low-density amorphous structure of InGaZnO4 at 4.75 grams per cubic centimetre, O atom (of a hydroxyl; neighbours Ga at 1.87 Å (which has 4 O), In at 2.19 Å (6 O), In at 2.60 Å (5 O); H at 0.993 Å; 0.99 Å from the defect) at interstitial H (charge +1; as a hydroxyl; nearest metals Ga at 2.3 Å, Ga at 2.6 Å, In at 2.7 Å, Ga at 2.9 Å and Ga at 3.1 Å) / r²SCAN (remark: not checked against measurements; a learned potential made the glass; includes a lasting rearrangement of the glass; without the cell's charged background, about 0.2 eV higher per unit of positive charge; with the core hole its sign may differ) / O 1s BE shift (initial state only) vs. mean O BE of the defect-free film 1.01 eV / ΔE_B(O 1s, initial state) with respect to the same site in the defect-free cell 1.12 eV
hydroxylated low-cristobalite SiO2(101) with 4.9 non-geminal silanols per nm², etch step (*O)3Si(OH) + FNO(g) → (*O)3SiF + OH(NO)(g) (FNO replacing OH), 1.63 nm^2 surface supercell / ωB97M-V//r²SCAN+rVV10 (remark: r2SCAN+rVV10 missed its lab check on barriers; a lower path may exist) / intrinsic activation energy (relative to the adsorbed reactant) 0.75 eV / energy of the transition state relative to the isolated reactants 0.32 eV / E_TS − E_products(ads) 1.17 eV / effective barrier including desorption, defined as the largest rise from any state to a later state 0.75 eV